1. Li<sub>2</sub>HgSiSe<sub>4</sub> (Ama2): PBEsol VRH shear modulus G 13.54 GPa, modulus of elasticity (Hill average) 36.01 GPa, highest zone-center phonon frequency of the computed cell 461.2 1/cm, energy relative to the ordered I-42m structure 2.699 meV atom⁻¹, Poisson's ratio (Voigt–Reuss–Hill average) 0.330, polycrystalline P-wave velocity 3.317 km/s
2. Ba<sub>5</sub>SrLa<sub>2</sub>In<sub>8</sub> (I4/mmm), +1% (100) biaxial strain: HSE03 average volume per atom 36.8 Å3/atom
3. Nb<sub>5</sub>Ag<sub>3</sub> (C2/m): r²SCAN theoretical band gap E<sub>g</sub> 0.00 eV
4. Sr<sub>3</sub>Au<sub>2</sub>Sn<sub>3</sub>Pb (P1), Cm-type order, 33% pairs of dissimilar atoms: HSEsol electronic DOS in a window of about ±0.4 eV centered on the Fermi energy 0.337 states/eV per atom
5. beta-Mg<sub>2</sub>V<sub>2</sub>O<sub>7</sub>, -1.5% (001) biaxial strain: r²SCAN+D3(BJ) (remark: doubtful) conduction-band effective mass 4.11 m₀
6. Fe6NiIrAl8 (I4/mmm): BEEF-vdW (remark: doubtful) magnetization M 0.20 μB/atom
7. Fe7SnAl4 (P-3m1): SevenNet-l3i5 (machine-learned potential) average volume per atom 13.0 Å3/atom
8. CsNa2TaSe3O (Cm), at 3 GPa: HSE06 maximum first-shell O–neighbour separation r<sub>max</sub> 1.780 Å, volumetric change -13.38 %